Cs₄PtS (P4/mmm) by DFT-r2SCAN => elastic constant (C11) 22.2 GPa, elastic constant (C12) 13.2 GPa, elastic constant (C13) 8.9 GPa, elastic constant (C33) 26.0 GPa, elastic constant (C44) 3.9 GPa, elastic constant (C66) 8.7 GPa
Ag₄O₅Te (C2/c) by DFT-r2SCAN => elastic constant (C46) -2.2 GPa
RbTaSBr4 (C2) by r²SCAN+rVV10 => elastic constant (C11) 23.1 GPa, elastic constant (C12) 10.9 GPa, elastic constant (C13) 7.5 GPa, elastic constant (C22) 17.1 GPa, elastic constant (C23) 13.5 GPa, elastic constant (C33) 36.5 GPa
B₂IrRhSr (I4̄m2) by DFT-r2SCAN => elastic constant (C11) 297 GPa, elastic constant (C12) 109 GPa, elastic constant (C13) 29.8 GPa, elastic constant (C33) 130 GPa, elastic constant (C44) 37.3 GPa, elastic constant (C66) 153 GPa
Zr4CuP (P4/mcc) by DFT-r2SCAN => elastic constant (C11) 194 GPa, elastic constant (C12) 98.2 GPa, elastic constant (C13) 93.0 GPa, elastic constant (C33) 185 GPa, elastic constant (C44) 66.3 GPa, elastic constant (C66) 31.9 GPa
Ba₂MgO₁₄Si₄V₂ (P1) by r²SCAN+U => elastic constant (C24) -9.0 GPa, elastic constant (C25) -3.7 GPa, elastic constant (C26) 6.5 GPa, elastic constant (C34) 0.0 GPa, elastic constant (C35) -5.4 GPa, elastic constant (C36) 4.3 GPa
FeO₃Si (Pbca) by r²SCAN+U => elastic constant (C11) 154 GPa, elastic constant (C12) 62.8 GPa, elastic constant (C13) 39.3 GPa, elastic constant (C22) 195 GPa, elastic constant (C23) 84.8 GPa, elastic constant (C33) 139 GPa
Co₂Ga₃Mn (P4/mmm) by DFT-r2SCAN => elastic constant (C11) 208 GPa, elastic constant (C12) 65.4 GPa, elastic constant (C13) 117 GPa, elastic constant (C33) 149 GPa, elastic constant (C44) 104 GPa, elastic constant (C66) 95.6 GPa
InPSSe₃ (P1) by r²SCAN+rVV10 => elastic constant (C24) -0.9 GPa, elastic constant (C25) 0.2 GPa, elastic constant (C26) 2.2 GPa, elastic constant (C34) 1.9 GPa, elastic constant (C35) -1.8 GPa, elastic constant (C36) -0.7 GPa
V4C2P (Cmcm) by DFT-r2SCAN => elastic constant (C44) 71.3 GPa, elastic constant (C55) 167 GPa, elastic constant (C66) 185 GPa
S₄SiTl₄ (Cc) by r²SCAN+rVV10 => elastic constant (C46) 2.5 GPa
AsFeNi₂O₆ (R3) by r²SCAN+U => elastic constant (C11) 360 GPa, elastic constant (C12) 154 GPa, elastic constant (C13) 129 GPa, elastic constant (C33) 321 GPa, elastic constant (C44) 91.9 GPa, elastic constant (C14) 9.3 GPa
Al₄Cu (I4/m) by DFT-r2SCAN => elastic constant (C16) 9.8 GPa
CaO₃Sn₂ (Pnma) by r²SCAN+rVV10 => elastic constant (C44) 6.7 GPa, elastic constant (C55) 33.2 GPa, elastic constant (C66) 13.3 GPa
NbGa2Al (I-4m2) by DFT-r2SCAN => elastic constant (C11) 269 GPa, elastic constant (C12) 109 GPa, elastic constant (C13) 51.2 GPa, elastic constant (C33) 288 GPa, elastic constant (C44) 99.0 GPa, elastic constant (C66) 140 GPa
Co₅MgMnO₁₂ (P1) by r²SCAN+U+rVV10 => elastic constant (C24) 0.3 GPa, elastic constant (C25) 2.6 GPa, elastic constant (C26) -0.2 GPa, elastic constant (C34) 0.0 GPa, elastic constant (C35) -0.1 GPa, elastic constant (C36) 0.0 GPa